- bare Mo(110), band of the skeletal bend at CH bonded to two C and three Mo (the 2nd highest in wavenumber of 5 such; 2 modes per cell) at the reacting site after the step Pt(MeCp)Me3 → Pt(MeCp)Me2* + Me*, 1.1 nm² cell: r2SCAN+rVV10 (remark: such values missed their lab check in r2SCAN+rVV10; other bonds also changed, which the equation doesn't show; the product may have lower forms) ω_harm (intensity-weighted mean) 558 1/cm, harmonic wavenumber after deuteration (H → D) 494 1/cm
- β-Si₃N₄(0001) with NH₂ and NH coverages of 6.0 and 6.0 nm⁻², band of the twist of SiH2 bonded to I and N (mixed with the bend of NH bonded to two Si; one mode per cell) at the reacting site after the step N-H* + SiH2I2 → N-SiH2I* + HI, simulation cell of 1.5 nm²: DFT (PBEsol) (remark: such values missed their lab check in r2SCAN+rVV10; the product may have lower forms) harmonic vibrational wavenumber ν̃ 792 1/cm
- zinc-blende InP (F-43m), Be on In's site next to P on In's site, charge +1, Cs symmetry, local vibrational mode: the 8th highest of 14 found about its light atoms, mostly of atoms other than the defect's Be and P, in a phonon gap: r2SCAN meta-GGA (remark: its lab check passed, but had no case like this; further local modes may be missing; the cell may be too small) ω_harm 258 1/cm
- α-cristobalite SiO₂(101) slab bearing 4.9 single silanols (≡Si-OH) per square nanometer of surface, band of the Si-O stretch of OH bonded to Si (mixed with the motion of the slab's own bonds; the higher in wavenumber of 2 such; one mode per cell) at the reacting site after the step Ge-O-H* + HfCl4 → Ge-O-HfCl3* + HCl (earlier: GeCl4 binds at O-H and loses Cl as HCl, then H2O replaces the grafted group's Cl with OH, releasing HCl (three times)), simulation cell of 1.6 nm²: r2SCAN+rVV10 (remark: such values missed their lab check in r2SCAN+rVV10; the product may have lower forms) harmonic vibrational wavenumber ν̃ 985 1/cm, harmonic wavenumber after deuteration (H → D) 965 1/cm
- tungstenite (tungsten disulphide) (P6₃/mmc, No. 194), H in an interstitial position paired with a Nb substitutional on W (Hᵢ–Nb_{W}), 2H polytype, at the measured lattice, charge 0, C2v symmetry, local vibrational mode: the highest of 5: RPBE ω_harm 1608 1/cm
- uncovered (0001) face of ruthenium, gain peak (mostly the umbrella of CH3 bonded to In) in the infrared difference spectrum (after less before, reacting groups only, field normal to the surface, 20 cm-1 line width) of the step InMe3 → InMe2* + Me*, simulation cell of 1.0 nm²: r2SCAN+rVV10 (remark: such values missed their lab check in r2SCAN+rVV10; the product may have lower forms) harmonic vibrational wavenumber ν̃ 1127 1/cm
- monoclinic ZrO2 (P21/c), Cl on O's site next to interstitial O, charge +1, at a 3-fold site of O, C1 symmetry, local vibrational mode: the only one, mainly a stretch of O-O: HSE06 at r2SCAN's lattice (remark: its lab check passed, but had no case like this) ω_harm 981 1/cm
- (2×1)-reconstructed Ge(100) surface with each dimer capped by one SH and one H and all SH on the same side of the row, band of the symmetric C-H stretch of CH3 bonded to N (6 modes per cell) at the reacting site after the step S-H* + Hf(NMe2)4 → S-Hf(NMe2)3* + HNMe2, simulation cell of 1.3 nm²: rev-vdW-DF2 (remark: the product may have lower forms) ω_harm (intensity-weighted mean) 2862 1/cm
- GaN (gallium(III) nitride), Sn substitutional on Ga paired with a B substitutional on Ga (SnGa–BGa), charge +1, C1 symmetry, local vibrational mode: the 2nd highest of 7: HSE06 at r2SCAN's lattice (remark: may lie within the host's longitudinal optical band) ω_harm 774 1/cm
- ZnTe (zinc telluride), P substitutional on Te (PTe), charge -1, Td symmetry, local vibrational mode: the 2nd highest of 2, mostly of atoms other than the defect's P: r2SCAN meta-GGA (remark: may lie within the host's longitudinal optical band) ω_harm 210 1/cm, harmonic frequency calculated in the 64-atom host supercell with one k-point 210 1/cm
- dimerized 2×1 (100) surface of Si₀.₅Ge₀.₅ with one hydrogen atom chemisorbed on each dimer atom, band of the N-C stretch of CH2 bonded to C and N (mixed with the N-C stretch of CH3 bonded to N; the higher in wavenumber of 2 such; 3 modes per cell) at the reacting site after the step Si-H* + Hf(NEtMe)4 → Si-Hf(NEtMe)3* + HNEtMe, simulation cell of 1.2 nm²: r2SCAN+rVV10 (remark: one random arrangement of the alloy; the product may have lower forms) ω_harm (intensity-weighted mean) 1181 1/cm
- 4H-SiC (P63mc), P on Si's site next to interstitial O, 4H polytype, charge -1, Cs symmetry, local vibrational mode: the 4th highest of 5, mostly of atoms other than the defect's O and P, in a phonon gap: r2SCAN meta-GGA (remark: its lab check passed, but had no case like this) ω_harm 657 1/cm, harmonic wavenumber for ¹²C → ¹³C isotopic substitution at a site 1.88 Å from the P atom of the defect 645 1/cm
- 2H-molybdenum disulphide (P6₃/mmc, No. 194), H in an interstitial position paired with a Cl substitutional on S (Hᵢ–Cl_{S}), 2H polytype, at the measured lattice, charge -1, Cs symmetry, local vibrational mode: the 2nd highest of 4: DFT (PBEsol) harmonic frequency calculated in the 72-atom host supercell with one k-point 1176 1/cm
- a-InGaZnO₄ surface at a coverage of 6.9 OH/nm², band of the O-H stretch of hydrogen-bonded OH bonded to Ga (one mode per cell) at the reacting site after the step O-H* + O-AlMe2* → (O)2AlMe* + CH4 (earlier: AlMe3 monomer binds at O-H and loses Me as CH4), simulation cell of 1.2 nm²: rev-vdW-DF2 (remark: such values missed their lab check in r2SCAN+rVV10; one small patch, and a learned potential made the glass; the product may have lower forms) harmonic vibrational wavenumber ν̃ 3671 1/cm
- uncovered (111) face of iridium, band of the umbrella of CH3 bonded to Si (3 modes per cell) at the reacting site before the step SiMe3* → SiMe2* + Me* (earlier: SiMe3(NMe2) dissociates at its bond to NMe2), simulation cell of 1.0 nm²: r2SCAN+rVV10 (remark: such values missed their lab check in r2SCAN+rVV10) ω_harm (intensity-weighted mean) 1247 1/cm, harmonic wavenumber after deuteration (H → D) 975 1/cm
- ZrSiO4 (I41/amd), interstitial H, charge +1, C1 symmetry, local vibrational mode: the 2nd highest of 4, a bend or wag of H across its bond to O: r2SCAN meta-GGA ω_harm 1243 1/cm, harmonic frequency ω with an O atom 1.00 Å away from the defect's H labeled as ¹⁸O instead of ¹⁶O 1240 1/cm
- 2H-tungsten diselenide, H in an interstitial position paired with a Cl substitutional on Se (Hᵢ–Cl_{Se}), 2H polytype, at the measured lattice, charge 0, Cs symmetry, local vibrational mode: the 2nd highest of 3, a bend or wag of H across its bonds to W and Cl: HSE06 hybrid DFT ω_harm 787 1/cm
- Y₂O₃(111) (bixbyite, hydroxylated, 3.1 bridging OH/nm²), band of the Mo-Cl stretch of Cl bonded to Mo (mixed with the skeletal bend at Mo bonded to Cl and three O; one mode per cell) at the reacting site after the step O-H* + MoO2Cl2 → O-MoO2Cl* + HCl, simulation cell of 1.9 nm²: rev-vdW-DF2 (remark: such values missed their lab check in r2SCAN+rVV10; the product may have lower forms) harmonic vibrational wavenumber ν̃ 438 1/cm
- MgO (magnesia), B substitutional on Mg paired with an Al substitutional on Mg (BMg–AlMg), charge +2, Cs symmetry, local vibrational mode: the 2nd highest of 4: PBEsol at r2SCAN's lattice (remark: its lab check passed, but had no case like this) harmonic frequency calculated in the 78-atom host supercell with one k-point 1131 1/cm
- Si(110) surface with all other sites capped by H, loss peak (mostly the symmetric C-H stretch of CH3 bonded to Ge) in the infrared difference spectrum (after less before, reacting groups only, field normal to the surface, 20 cm-1 line width) of the step CH3* + H* → CH4(g) (at two bonded surface atoms (Ge-CH3 and Ge-H)), simulation cell of 1.3 nm²: r2SCAN+rVV10 (remark: the product may have lower forms) harmonic vibrational wavenumber ν̃ 3035 1/cm
- uncovered (0001) face of cobalt, gain peak (mostly the symmetric C-H stretch of CH2 bonded to C and S) in the infrared difference spectrum (after less before, reacting groups only, field normal to the surface, 20 cm-1 line width) of the step EtSH → SEt* + H* (EtSH dissociates at a bond to H), simulation cell of 0.8 nm²: r2SCAN+rVV10 (remark: such values missed their lab check in r2SCAN+rVV10; the product may have lower forms) harmonic vibrational wavenumber ν̃ 3044 1/cm
- hexagonal lanthana (P-3m1, No. 164), Sr substitutional on La paired with a Si substitutional on La (SrLa–SiLa), charge 0, C1 but nearly Cs symmetry, local vibrational mode: the highest of 4, mainly a stretch of O-Si: PBEsol at r2SCAN's lattice (remark: its lab check passed, but had no case like this) ω_harm 838 1/cm
- ordered Hf₀.₅Zr₀.₅O₂ (Pc, No. 7), Ti substitutional on Hf paired with a N substitutional on O (TiHf–NO), polar orthorhombic phase, Hf and Zr in alternate (001) planes, charge +3, at a 3-fold site of O, C1 symmetry, local vibrational mode: the only one: PBEsol at r2SCAN's lattice (remark: its lab check passed, but had no case like this) ω_harm 946 1/cm
- AlN (aluminum nitride), Y substitutional on Al paired with a B substitutional on Al (YAl–BAl), charge 0, Cs symmetry, local vibrational mode: the 3rd highest of 3, mostly of atoms other than the defect's B, in a phonon gap: r2SCAN meta-GGA (remark: its lab check passed, but had no case like this) ω_harm 607 1/cm
- hydroxyl-terminated monoclinic HfO₂(-111) with 2.3 terminal and 2.3 bridged OH per nm², band of the bend of OH bonded to two Hf (mixed with the Hf-O stretch of OH bonded to two Hf; the lower in wavenumber of 2 such; one mode per cell) at the reacting site before the step O-HfCl3* + H2O → O-HfCl2(OH)* + HCl (earlier: HfCl4 binds at O-H and loses Cl as HCl), simulation cell of 1.3 nm²: r2SCAN+rVV10 (remark: such values missed their lab check in r2SCAN+rVV10) harmonic vibrational wavenumber ν̃ 490 1/cm, harmonic wavenumber after deuteration (H → D) 384 1/cm
- cubic scandia (Ia-3, No. 206), H in an interstitial position paired with an Al substitutional on Sc (Hᵢ–Al_{Sc}), charge +1, C1 symmetry, local vibrational mode: the 3rd highest of 3, a bend or wag of H across its bond to O: RPBE at r2SCAN's lattice ω_harm 869 1/cm
- TiN(111):O (full layer at next-N sites) with H on 1 in 3 O, band of the antisymmetric Ti-O stretch of O bonded to Si and three Ti (2 modes per cell) at the reacting site after the step O-H* + SiMe3(NMe2) → O-SiMe3* + HNMe2, simulation cell of 0.9 nm²: DFT (PBEsol) (remark: such values missed their lab check in r2SCAN+rVV10; an idealized termination; the product may have lower forms; less sure, as it couples to atoms that were held) ω_harm (intensity-weighted mean) 378 1/cm
- ZnO (zinc(II) oxide), Al substitutional on Zn paired with an Ag substitutional on Zn (AlZn–AgZn), charge 0, C1 symmetry, local vibrational mode: the highest of 8, mainly a stretch of O-Al: HSE06 at r2SCAN's lattice (remark: its lab check passed, but had no case like this) ω_harm 775 1/cm